Calculated properties

According to r2SCAN, CaBeF4 in I4_1/a, no. 88 has a shear modulus of 46 GPa and a Young's modulus of 118 GPa. According to HSE06, AgCd2AsI2 in I-4m2, no. 119 has a calculated band gap of 1.6 eV. At the r2SCAN level, ilmenite-type NaNbO3 in R-3, no. 148 (remark: without LO-TO splitting) shows a top optical phonon of 795 cm⁻¹. At the r2SCAN level, TiTa3 in C2/m shows a shear modulus of 46 GPa and a Young's modulus of 128 GPa. At the HSE06 level, CsRbAl6Ge2Sb4 in C2/c, no. 15 shows an energy of formation of -0.2 eV per atom. According to r²SCAN+rVV10, the (111) surface of LaInBiSb in C2/m (remark: perhaps lowered by a distortion) has a surface energy of 0.7 J/m². According to r²SCAN+rVV10, the (0001) face of In2C3Te3 in P-3m1, no. 164 has a surface energy of 0.1 J/m². According to r²SCAN+rVV10, NaBiTe2 in Fd-3m has a density of 6.30 g/cm³, an energy above competing phases of -60 meV/atom and a cohesive energy of 2.81 eV/atom.